r²SCAN on r²SCAN+rVV10 geometries predicts that Re-doped 2H-MoSe2 (P63/mmc) with 4.17% of Mo sites substituted (6.7×10²⁰ cm⁻³) (bulk layered host at its undoped r2SCAN+rVV10 lattice constants, regularly spaced neutral dopants, without spin-orbit effects) (remark: not checked against measurements) has an energy of the conduction valley at 0.25 along K→H above the CBM, undoped host of 0.179 eV, an energy separation of the K valence valley below the VBM in the pristine host of 0.323 eV and a Δ(E_VBM − E_K) of the valence valley at K on doping of 0.000 eV.
TASK on r²SCAN+rVV10 geometries predicts that Cl-doped 2H-MoSe2 (P63/mmc) with 2.08% of Se sites substituted (6.7×10²⁰ cm⁻³) (bulk, neutral dopants in a periodic supercell, pristine r2SCAN+rVV10 lattice constants, 3m site symmetry, SOC neglected) (remark: not checked against measurements; another form is close in energy, and other methods may prefer it; its carriers are neither clearly free nor bound) has an energy of the conduction valley at 0.25 along K→H above the CBM, undoped host of 0.032 eV, an energy separation of the K valence valley below the VBM in the pristine host of 0.330 eV and a Δ(E_VBM − E_K) of the valence valley at K on doping of -0.005 eV.